formula  space group  theory  computed band gap Eg [eV]
monoclinic Ta₆Nb₅  C2/m  vdW-DF2  0.00
rhombohedral CsCrSe₂  R-3m  HISS  1.95